First-principles data

According to DD-r²SCANH with spin-orbit coupling, Cd2NaTe4Y in P-3m1, #164 has a minimum direct energy gap less the fundamental gap with the dielectric-dependent hybrid DD-r²SCANH of 0.17 eV.